Formula & Space group & Theory & Formation energy [eV per atom] & lab value \\
\hline
Ca$_{3}$Rh$_{6}$Si$_{5}$ & Pmmn, No. 59 & r2SCAN & -0.93 & - \\
CeCuOSe & P4/nmm & r2SCAN & -2.17 & - \\
Ca6MgPd2 & Immm & r2SCAN & -0.38 & - \\
Ca$_{2}$Rh$_{4}$Ga$_{3}$Sn & P$\bar{4}$m2, No. 115 & r2SCAN & -0.72 & - \\
ThBC & P4$_{1}$22, No. 91 & r2SCAN & -0.58 & - \\
NaTlSrCl$_{6}$ & P$\bar{3}$1c, No. 163 & r²SCAN+rVV10 & -1.83 & - \\
Mn$_{2}$FeGeC & C2/m, No. 12 & r2SCAN & -0.05 & - \\
Ba$_{2}$NiAu$_{6}$Ge & R$\bar{3}$m, No. 166 & r2SCAN & -0.48 & - \\
TiVZn & P2$_{1}$/m, No. 11 & r2SCAN & -0.13 & - \\
Fe2P-type Pt2Ge & P-62m & r2SCAN & -0.36 & - \\
LiPu(HF$_{2}$)$_{2}$F$_{2}$ & P2$_{1}$/c, No. 14 & r2SCAN & -2.90 & - \\
TaBe$_{12}$ & I4/mmm, No. 139 & r2SCAN & -0.15 & - \\
BaGe$_{2}$F$_{6}$ & C2/c, No. 15 & r2SCAN & -2.89 & - \\
Ru$_{2}$As$_{3}$P & Pm, No. 6 & r2SCAN & -0.50 & - \\
MnPdSi & P-62m & r2SCAN & -0.53 & - \\
La6Cu5Au & Immm & r2SCAN & -0.23 & - \\
BaMn$_{3}$Ge$_{2}$ & P6$_{3}$/mmc, No. 194 & r2SCAN & -0.37 & - \\
Ce3PdS6 & Cmc21 & r2SCAN & -1.82 & - \\
UPb$_{3}$ & Pm$\bar{3}$m, No. 221 & r2SCAN & -0.14 & formation enthalpy -65.92 kJ/mol (AuCu3 type, 298.15 K) \\
ErCuS$_{2}$ & Pnma, No. 62 & r2SCAN & -1.61 & - \\
SiF$_{4}$ & I$\bar{4}$3m, No. 217 & r²SCAN+rVV10 & -3.40 & - \\
NaSrCuS$_{2}$ & P2/c, No. 13 & r2SCAN & -1.41 & - \\
BaRhAl$_{9}$ & P6$_{3}$/mmc, No. 194 & r2SCAN & -0.39 & - \\
Na4BaO3 & Cc & r2SCAN & -1.63 & - \\